Crystal	System	Method	Mixing enthalpy ΔH<sub>mix</sub> with respect to NbSeSI<sub>2</sub> and TaSeSI<sub>2</sub> in the same 2D structure [meV/atom]
TaNbSe2S2I4	sheet	GGA-PBE	-1.669